Task: estimate the Meep, on r²SCAN result for Ba1 Pb4 Tl2 (C2/m).
Answer: WGP extinction ratio at 193 nm 3.3 dB and wire-grid polarizer transmittance at 193 nm 23 %

Q: What does Meep, on PBEsol give for La3ZrO (Pm-3m) (gap: HSE06, wavelength: 193, period: 100, width: 30, height: 150)?
A: The WGP extinction ratio at 193 nm is 6.4 dB and the wire-grid polarizer transmittance at 193 nm is 19 %.

Task: estimate the Meep, on r²SCAN+rVV10 with the gap of HSE06 result for Na3 Se3 Ti1 (C2/m).
Answer: WGP extinction ratio at 193 nm 31.5 dB and wire-grid polarizer transmittance at 193 nm 29 %

Q: What does Meep, on r²SCAN+rVV10 give for ullmannite-type PdSbS?
A: The WGP extinction ratio at 193 nm is 20.6 dB and the wire-grid polarizer transmittance at 193 nm is 27 %.

Task: estimate the Meep, on r²SCAN+U with the gap of HSE06 result for Mg1 O3 V1 (Cmcm).
Answer: WGP extinction ratio at 193 nm 4.8 dB and wire-grid polarizer transmittance at 193 nm 72 %

Task: estimate the Meep, on r²SCAN result for VNiSi (Pnma) (gap: HSE06, wavelength: 193, period: 100, width: 30, height: 150).
Answer: WGP extinction ratio at 193 nm 23.8 dB and wire-grid polarizer transmittance at 193 nm 29 %

Task: estimate the Meep, on r²SCAN with the gap of HSE06 result for O4 Pb1 Tl2 (Pnma).
Answer: WGP extinction ratio at 193 nm 32.6 dB and wire-grid polarizer transmittance at 193 nm 27 %

Task: estimate the Meep, on r²SCAN result for In1 Mg1 Tl1 (P-62m).
Answer: WGP extinction ratio at 193 nm -0.7 dB and wire-grid polarizer transmittance at 193 nm 27 %

Q: What does Meep, on r²SCAN+D4 give for Bi2 Sb2 Se3 (R-3m)?
A: The WGP extinction ratio at 193 nm is 6.1 dB and the wire-grid polarizer transmittance at 193 nm is 21 %.

Task: estimate the Meep, on r²SCAN result for As2 Ni2 Sr1 (I4/mmm).
Answer: WGP extinction ratio at 193 nm 24.1 dB and wire-grid polarizer transmittance at 193 nm 28 %

Task: estimate the Meep, on r²SCAN+rVV10 with the gap of HSE06 result for Ba1 Lu2 Te4 (Pnma).
Answer: WGP extinction ratio at 193 nm 25.1 dB and wire-grid polarizer transmittance at 193 nm 29 %

Task: estimate the Meep, on r²SCAN+D4 result for bismuth monotelluride (P-3m1).
Answer: WGP extinction ratio at 193 nm 8.4 dB and wire-grid polarizer transmittance at 193 nm 23 %

Task: estimate the Meep, on r²SCAN result for Bi1 In2 Te1 (R-3m).
Answer: WGP extinction ratio at 193 nm 12.1 dB and wire-grid polarizer transmittance at 193 nm 25 %

Task: estimate the Meep, on r²SCAN with the gap of G0W0 from r²SCAN result for Hf5 K4 O12 (P-3m1) (gap: G0W0, wavelength: 193, period: 100, width: 30, height: 150).
Answer: WGP extinction ratio at 193 nm 1.9 dB and wire-grid polarizer transmittance at 193 nm 87 %

Q: What does Meep, on r²SCAN give for Bi1 Mg14 Zn1 (P-6m2)?
A: The WGP extinction ratio at 193 nm is -2.4 dB and the wire-grid polarizer transmittance at 193 nm is 28 %.

Q: What does Meep, on r²SCAN with the gap of HSE06 give for chalcopyrite zinc silicon diarsenide (I-42d)?
A: The WGP extinction ratio at 193 nm is 21.8 dB and the wire-grid polarizer transmittance at 193 nm is 36 %.